DFT results

According to r2SCAN+rVV10, a Co interstitial defect in ordered AlSb₀.₅As₀.₅ (space group P-4m2, no. 115) (ordered alloy) has a d_min(Co–Al), q = +1 of 2.65 angstrom.